[MACE-MPA-0 (machine-learned potential)] Cu5NiIr4 in P3m1, #156: Hill-averaged shear modulus GH = 85.04 GPa, Hill Young's modulus EH = 225.7 GPa, elastic tensor component C11 = 387.5 GPa, elastic tensor component C12 = 194.2 GPa, elastic tensor component C13 = 123.2 GPa, elastic tensor component C33 = 323.1 GPa
[SevenNet-0 (machine-learned potential)] Zr2Ba2S5 in P4/mmm, #123: Hill-averaged shear modulus GH = 20.91 GPa, Hill Young's modulus EH = 55.99 GPa, elastic tensor component C11 = 133.9 GPa, elastic tensor component C12 = 76.48 GPa, elastic tensor component C13 = 38.42 GPa, elastic tensor component C33 = 47.92 GPa